crystal & symmetry & theory & remark & enthalpy of mixing ΔH_mix from the I-42m end members Ag2CdSiS4 and Au2CdSiS4 [meV atom⁻¹] \\
\hline
AgAuCdSiS4 & I-4 & HSE06 & doubtful: the cell and its end members may not have kept one structure & -0.622 \\